Calculations on Ta (Im-3m) (in hydrostatic tension) with DFT-r2SCAN yield a triaxial modulus 3B (three times the bulk modulus) of 608 GPa.